First-principles data

HSE predicts that orthorhombic BeMg3Se2Te2 (Pmm2) has a theoretical minimum direct energy gap of 2.883 eV. HSE predicts that rhombohedral ordered In0.125Al0.875As0.625P0.375 (R3m) has a theoretical minimum direct energy gap of 2.061 eV. r²SCAN predicts that monoclinic Si (C2/m) (external pressure of 0.5 GPa) has a theoretical minimum direct energy gap of 0.726 eV. In the lab, Si (phase not stated) at ambient pressure shows a smallest direct gap of 3.4 eV (4.2 K, at Γ point). DFT-LDA gives NaGaS2 (P-3m1) (on the lattice of NaInS2) a theoretical minimum direct energy gap of 1.355 eV. HSE predicts that Al3As2Sb (P3m1) (+2% biaxial strain in the (0001) plane) has a theoretical minimum direct energy gap of 1.328 eV. PBE0 gives trigonal Hg3Zn3S5Se (P3m1) (constrained to the Cd3Zn3S5Se lattice) a theoretical minimum direct energy gap of 2.065 eV. GGA-PBEsol predicts that monoclinic ordered PbTe0.6S0.2Se0.2 (Cm) has a theoretical minimum direct energy gap of 0.468 eV. TASK predicts that Pb2Cd3S3Te2 (R3m) has a theoretical minimum direct energy gap of 0.976 eV. GGA-PBEsol predicts that tetragonal Ag2GaBS4 (I-4) has a theoretical minimum direct energy gap of 1.712 eV. mTASK gives Ca3Al2Te6 (R3) a theoretical minimum direct energy gap of 1.898 eV. DD-RSH-CAM gives monoclinic CaO2 (C2/c) ([010] axis strained uniaxially by +1%) a theoretical minimum direct energy gap of 7.976 eV. r2SCAN+rVV10 predicts that Ag2Al2SSe3 (C2) has a theoretical minimum direct energy gap of 2.005 eV. HSE06+D3(BJ) gives monoclinic Zr3S3Se2Te (Cm) a theoretical minimum direct energy gap of 0.749 eV. HSE gives NaAlS2 (C2/c) a theoretical minimum direct energy gap of 4.590 eV. DFT-LDA predicts that tetragonal Pb2ZnSeTe2 (I-4m2) has a theoretical minimum direct energy gap of 0.591 eV. GGA-PBEsol predicts that trigonal CsRbTeF6 (P3) (+1% (0001) biaxial strain) has a theoretical minimum direct energy gap of 4.592 eV.